DFT results

Crystal  Symmetry  Functional  Computed VBM–CBM gap [eV]
PbMg4SeTe4  #139  r2SCAN  0.86